Simulation summary

Formula; Symmetry; Case; Functional; Remark; Result
second transition state in the aqueous acid hydrolysis of the In-P bond of In(OH)2(H2O)-PH2 (a cluster model of InP) by H3O⁺; -; "4 further explicit waters, etchant at 1 mol/L, hydrolysis; at this point: In-P breaks"; B3LYP-D4/C-PCM; -; "length of the In–P bond to the leaving group 3.647 Å; imag. freq. (abs. value) 54 1/cm"
α-Al2O3; R-3c; Ge on Al's site next to a vacancy of O, net spin 0 μB at charge -1 and 1 μB at charge -2; r²SCAN; "a lower electronic state was found; such energies were too low in their lab check"; "vertical optical transition energy for electron ionization at q = -2 2.93 eV; E_em for hole capture at q = -2 (vertical, if radiative) 4.22 eV"
4H-SiC; P63mc; Be on Si's site next to Mg on Si's site, in its lowest form at each charge; HSE06; "the spin is unsure; not checked against measurements"; "acceptor level (0/−1) above E_v 0.69 eV; dε(0/-1)/dP, referenced to the VBM -1 meV/GPa; pressure coefficient of the depth of the (0/-1) charge transition level below the conduction band edge 3 meV/GPa"
the gas-phase dissociation PtCl2(tmeda) → PtCl(tmeda) + Cl; -; tmeda: tetramethylethylenediamine; ωB97M-V//ωB97X-D3(BJ); not checked against measurements; bond dissociation energy at 0 K 4.04 eV
4H-SiC (space group P6₃mc) with 1.56% of the C atoms replaced by Be (7.6×10²⁰ cm⁻³); -; neutral dopant in a periodic supercell, quasi-cubic site with 4 Si neighbors, undoped r2SCAN lattice parameters, 3m site symmetry, without SOC; HSE06 on r²SCAN geometries; "not checked against measurements; another form is close in energy, and other methods may prefer it"; computed energy gap between the highest occupied and lowest unoccupied bands of the doped cell on the k-point mesh 0.775 eV
MgO(100) (clean surface); -; "surface Mg atom (bonded to 4 O, and to F of the adsorbate; 0.1 Å below the adsorbate-free surface's top heavy atom) beside reacted hexafluorobutadiene (split into C4F5 (on Mg and O) and F (on Mg)), 0.71 nm⁻² coverage"; HSE06 ΔSCF on r²SCAN+rVV10 geometries; "its lab check passed, but had no case like this; its calibration, in a metal, may not carry over; other products may be lower"; Mg 2p3/2 core-level binding energy (CLBE, from the surface's pre-adsorption vacuum level, aligned to one measured peak) 54.39 eV
prereaction complex for gas-phase formation of RuH(CH2CHCH2)2(CH3) from Ru(CH2CHCH2)2 and CH4 by oxidative addition (OA); -; singlet state; PBE0-D3(BJ)//ωB97X-D3(BJ); not checked against measurements; enthalpy relative to the separated reactants at 298 K -31.5 kJ/mol
O vacancy near the interface of HfO2/SiO2 on Si(001) (model 2); -; 2.0 Å into amorphous HfO2 from interface 3 (the second SiO2/HfO2 interface), site bonded to 3 Hf; r²SCAN; "one site in one model; one charge is only metastable; the glass itself may hold the carrier; the defect moves or rebonds away from this site; a lower structure may be missing; the same calculation in HSE06 missed its lab check"; (+2/0) charge transition level above the Si VBM 1.56 eV
isolated Pt adatom at the A-type step (square microfacet) of Os(0001); -; -; r²SCAN+rVV10; -; "minimum Os distance at the step's foot 2.61 Å; q_Bader at the step foot -0.40 e; unsigned Hirshfeld atomic spin moment at the foot of the step 0.00 μB"
amorphous In-Zn mixed oxide with a molar In-to-Zn ratio of 1:3; -; "O atom (bonded to 2 In and 2 Zn; 3.07 Å from the defect) at interstitial H (charge -1; as H on metal; nearest metals Zn at 1.6 Å, In at 1.9 Å, Zn at 2.4 Å, Zn at 3.1 Å and Zn at 3.4 Å)"; HSE06 on r²SCAN geometries; "such values missed their lab check; a learned potential made the glass; usually not the lowest form at this charge"; oxygen-17 quadrupolar coupling C_Q -3.97 MHz
Al2SbAs; P-4m2, #115; Sn_Sb, atomically ordered alloy, growth limit most favourable to defect formation, tin and antimony chemical potentials of 0 and -0.48 eV, respectively, measured from the elements; r²SCAN+rVV10 with HSE06 band edges; not checked against measurements; "E_form at the VBM (q = 0) 1.04 eV; E_form at the VBM (q = -1) 1.67 eV; E_form (E_F at midgap) 1.01 eV"
cubic Sc2O3; Ia-3, #206; K_i, chemical potentials referenced to the elemental phases; r²SCAN with HSE06 band edges; "a lower state may be missing; not checked against measurements"; "E_form (E_F at midgap) 3.61 eV; most stable charge state with the Fermi level at midgap 1 e"
β-Si3N4(0001) surface with 6.0 NH2 groups and 6.0 NH groups per nm²; -; etch step (*N)2(*NH)SiCl + HF(g) → (*N)(*NH)SiClF + *NH (HF breaking the Si-N back bond (to *N)), computational cell spanning 1.50 nm² in the surface plane; HSE06-D3(BJ)//r²SCAN+rVV10; "r2SCAN+rVV10 missed its lab check on barriers; a higher saddle may lie on the way; the saddle covers only a later part of the step"; "barrier height ΔE‡ above the adsorbed pre-reaction complex 1.77 eV; TS energy relative to isolated reactants 1.02 eV"
TiO2 in the rutile structure with Ti partially replaced by B and Ta (1 and 1, respectively, in 16 formula units); -; minimum-energy configuration among those tried, relaxed to σ = 0, SG P1, ideal rutile axes a ≤ b, one domain, 0 K, constant strain; GGA-PBEsol; "the same calculation in r2SCAN+rVV10 missed its lab check; the rutile cell can't hold a distortion that may lower it; the cell is polar, so this may be a frozen ferroelectric's response; undoped rutile TiO2 comes out much too soft"; "effective dielectric constant along the c axis over a ±1 MV/cm field range 200; induced dipole moment per unit volume at 1 MV/cm along +c or −c, whichever is dielectrically stiffer 17.01 μC/cm²; stored energy density U for a 1 MV/cm field in the less polarizable sense of the c axis 7.52 J/cm³; induced polarization P_ind at E = 1 MV/cm (along c, softer polarity) 18.31 μC/cm²; c-axis energy storage density (ESD) at 1 MV/cm for the softer polarity 8.24 J/cm³"
a Si dangling bond (backed by two Si and one Ge) near the interface of SiO2 on Si0.5Ge0.5(001) strained to Si; -; 0.8 Å into the Si0.5Ge0.5 from interface 2, total charge 0, reaction: Si-H + NH3 → Si-NH2 + H2; r²SCAN; "one path at one site in one model; may include a change elsewhere in the stack; only H's modes are counted; not checked against measurements"; "ΔE_ZPE‡ (forward, H) -0.204 eV; ΔE_ZPE‡ (forward, D) -0.144 eV; ΔE_ZPE,rev (H) -0.063 eV; ZPE correction to the reverse activation energy (D) -0.044 eV; reaction-energy shift from zero-point motion for ¹H -0.141 eV; zero-point energy contribution to ΔE of reaction, with deuterium -0.100 eV"
amorphous indium gallium zinc oxide with an atomic ratio of In:Ga:Zn = 3:2:1; -; "Ga atom (bonded to 4 O; 2.85 Å from the defect) at interstitial H (charge -1; as a hydroxyl; nearest metals In at 2.6 Å, Ga at 2.6 Å, In at 2.6 Å, In at 2.6 Å and Ga at 2.9 Å)"; r²SCAN; "not checked against measurements; a learned potential made the glass; it may ionize in a larger cell; metals trap two of the electrons, and in HSE06 such forms are almost never as stable as charge +1; without the cell's charged background, about 0.2 eV higher per unit of positive charge; with the core hole its sign may differ"; "initial-state Ga 1s core-level binding energy shift relative to the Ga average in the defect-free film 0.20 eV; ΔE_B(Ga 1s, initial state) with respect to the same site in the defect-free cell 0.06 eV"
amorphous AlF3; -; reaction Al* + NH3(g) → Al(NH3)* at a top Al atom (originally bonded to 5 F), 1.39 nm² cell; ωB97M-V//r²SCAN+rVV10; "not checked against measurements; a state may be metastable; one site of one small amorphous model"; reaction energy of the ligand's uptake -1.29 eV
amorphous indium gallium zinc oxide with an atomic ratio of In:Ga:Zn = 3:1:1; -; "O atom (bonded to 2 In and 1 Ga; 2.43 Å from the defect) at interstitial H (charge -1; as a hydroxyl; nearest metals Zn at 2.4 Å, In at 2.6 Å, Ga at 2.6 Å, In at 2.7 Å and In at 2.9 Å)"; HSE06 on r²SCAN geometries; "such values missed their lab check; a learned potential made the glass; metals trap two of the electrons, and in HSE06 such forms are almost never as stable as charge +1; includes a lasting rearrangement of the glass"; oxygen-17 quadrupolar coupling C_Q 5.22 MHz
α-Ga2O3 (R-3c) doped with Ce on 3.12% of the Ga sites (1.3×10²¹ cm⁻³); -; regularly spaced neutral dopants, constrained to the pristine r2SCAN cell, no SO coupling; r²SCAN; "not checked against measurements; dopant states pin the Fermi level, so the carrier count is an estimate; the valence band edge is ill-defined"; "mean energy of the third-lowest majority-spin Ce f level in the conduction band (above the valence band edge) 5.89 eV; bottom of the third-lowest majority-spin Ce f level in the conduction band (above the valence band edge) 5.84 eV; top of the third-lowest majority-spin Ce f level in the conduction band (above the valence band edge) 5.97 eV; filling of the third-lowest majority-spin Ce f level in the conduction band 0.0 %; share on Ce of the third-lowest majority-spin Ce f level in the conduction band 89 %"
amorphous phase of Ta2O5; -; one triplet O2 molecule; transition-state theory on rev-vdW-DF2 on r²SCAN+rVV10 geometries; "not checked against measurements; a learned potential made the glass; the search can miss sites where the gas takes an electron or reacts; uncertain by an order of magnitude or more; a real film may be far more permeable; in some cells the barrier is only a lower bound for its path, or one of the path's saddles is unconfirmed, so the barrier may be too low, or a lower path may be missing, or the gas only turns or shifts at the saddle, or the top is approximate, as no saddle converged"; "lg P at 25 °C (permeability P in mol/(m·s·Pa), dilute permeant, median over 5 cells) -52.8; lg P at 200 °C (permeability P in mol/(m·s·Pa), dilute permeant, median over 5 cells) -39.1; lg P at 400 °C (permeability P in mol/(m·s·Pa), dilute permeant, median over 5 cells) -32.1"
reaction [Ru(C3H4N2)2(H2O)4]³⁺ ⇌ [Ru(C3H4N2)2(OH)(H2O)3]²⁺ + H⁺ in aqueous solution; -; ligand, in any protonation state: imidazole; ωB97M-V/SMD//B3LYP-D4 with no outer waters and a literature proton hydration energy; "this method missed its lab check; the method's mean absolute error on like measurements is 4.1 log units"; "dissociation constant (pKa, 25 °C) -5.8; standard Gibbs free energy change for the reaction at 25 °C -33.2 kJ/mol"
W; Im-3m; ordered alloy with Mn on 1 of 16 W sites, neutral W15Mn cell of symmetry Pm-3m, in tension along [100], other stresses relaxed; r²SCAN; -; "transverse strain along [010] at 1% tensile strain -0.3 %; transverse strain along [010] at 2.5% tensile strain -0.7 %; transverse strain along [010] at 5% tensile strain -1.4 %; transverse strain along [010] at 7.5% tensile strain -2.1 %; transverse strain along [010] at 10% tensile strain -2.8 %; transverse strain along [010] at 12.5% tensile strain -3.6 %"
amorphous indium gallium zinc oxide with an atomic ratio of In:Ga:Zn = 1:2:1; -; "O atom (of a hydroxyl; neighbours Ga at 1.88 Å (which has 4 O), In at 2.21 Å (6 O); H at 1.000 Å; 1.0 Å from the defect) at interstitial H (charge +1; as a hydroxyl; nearest metals Ga at 2.3 Å, In at 2.6 Å, Ga at 2.8 Å, Ga at 2.8 Å and Ga at 2.9 Å), broadened by 1 eV, energy scale aligned to the experimental peak of ZnO"; r²SCAN with half a core hole; "not checked against measurements; a learned potential made the glass"; "O K-edge σ_abs at peak 1 of 3 0.75 Mb; σ_peak (O K-edge, 2nd of 3 peaks) 1.10 Mb; O K-edge XANES intensity at the top of peak 3 of 3 (as a cross section) 1.41 Mb"
substitutional Sn at the Mo site 4.6 Å below the Mo/Si-terminated (110) surface of tetragonal MoSi2; -; -; RPBE on rescaled rev-vdW-DF2 geometries; the same calculation in rev-vdW-DF2 missed its lab check on pure metals; energy to substitute tin for molybdenum, with solid α-tin and solid molybdenum as reservoirs 5.62 eV